Simulation summary

- ordered Sc0.75Al0.25N (space group Pm-3m, cubic): LDA ΔH_mix relative to ScN (Fm-3m) and AlN (Fm-3m) 129.1 meV/atom